| Compound | Space group | System | Method | Remark | Result |
|---|---|---|---|---|---|
| InP | F-43m | ordered alloy with Si on 1 of 8 P sites, neutral In8P7Si cell of symmetry F-43m, in tension along [111], other stresses relaxed | r2SCAN | - | true tensile stress at 15% strain 11.9 GPa; true tensile stress at 17.5% strain 12.2 GPa; true tensile stress at 18.8% strain 12.0 GPa; true tensile stress at 20% strain 10.4 GPa |
| Ru (ruthenium) | P6$_{3}$/mmc | ordered substitutional alloy with Rh occupying 1/16 of the Ru sites, neutral Ru15Rh cell of symmetry P-6m2, in tension along [0001], other stresses relaxed | RPBE | - | true tensile stress at 11.1% strain 36.1 GPa; true tensile stress at 12.5% strain 35.8 GPa; true tensile stress at 15% strain 35.0 GPa |
| GaAs (gallium arsenide) | F-43m | ordered substitutional alloy with B occupying 1/8 of the Ga sites, neutral Ga7BAs8 cell of symmetry F-43m, in tension along [111], other stresses relaxed | r2SCAN | the structure may change to another form before the highest stress | true tensile stress at 22.5% strain 10.3 GPa |
| hexagonal WC (tungsten carbide) | P-6m2 | WC-type structure, in tension along [0001], other stresses relaxed | RPBE | past the first instability in r2SCAN | true tensile stress at 30% strain 100.6 GPa; true tensile stress at 32.5% strain 99.1 GPa; true tensile stress at 35% strain 96.4 GPa |
| cubic VN (vanadium nitride) | Fm-3m | in tension along [111], other stresses relaxed | RPBE | in r2SCAN the structure is unstable, or nearly so, even before it's strained | true tensile stress at 1% strain 3.36 GPa; true tensile stress at 2.5% strain 8.10 GPa; true tensile stress at 5% strain 15.3 GPa; true tensile stress at 7.5% strain 21.2 GPa; true tensile stress at 10% strain 26.0 GPa; true tensile stress at 12.5% strain 31.3 GPa |
| Cu (copper) | Fm-3m | ordered substitutional alloy with Cr occupying 1/16 of the Cu sites, neutral Cu15Cr cell of symmetry Im-3m, in tension along [110], other stresses relaxed | PBEsol | - | true tensile stress at 1% strain 1.47 GPa; true tensile stress at 2.5% strain 3.22 GPa; true tensile stress at 5% strain 5.02 GPa; true tensile stress at 6.2% strain 5.39 GPa; true tensile stress at 7.5% strain 5.50 GPa; true tensile stress at 8.1% strain 5.44 GPa |
| PtCoO2 | R-3m | delafossite structure, in tension along [10-10], other stresses relaxed | r2SCAN | - | true tensile stress at 1% strain 2.96 GPa; true tensile stress at 2.5% strain 7.22 GPa; true tensile stress at 5% strain 14.0 GPa; true tensile stress at 7.5% strain 20.5 GPa; true tensile stress at 10% strain 26.2 GPa; true tensile stress at 12.5% strain 30.9 GPa |
| Al3Sc | Pm-3m | L12 structure, in uniaxial strain normal to (110), lateral lattice held | PBEsol | past the first instability in r2SCAN | true tensile stress at 42% strain 15.2 GPa |
| tetragonal W$_{5}$Si$_{3}$ (pentatungsten trisilicide) | I4/mcm | W5Si3-type structure, in tension along [001], other stresses relaxed | PBEsol | - | true tensile stress at 1% strain 3.41 GPa; true tensile stress at 2.5% strain 7.62 GPa; true tensile stress at 5% strain 13.4 GPa |
| IrAl3 | P63/mmc | Na3As-type structure, in tension along [0001], other stresses relaxed | PBEsol | - | true tensile stress at 15% strain 25.0 GPa; true tensile stress at 17.5% strain 24.1 GPa |
| tetragonal SnO$_{2}$ (tin dioxide) | P4$_{2}$/mnm | rutile-type structure, in tension along [100], other stresses relaxed | r2SCAN | - | true tensile stress at 15% strain 19.4 GPa; true tensile stress at 17.5% strain 21.9 GPa; true tensile stress at 20% strain 23.9 GPa; true tensile stress at 22.5% strain 25.4 GPa |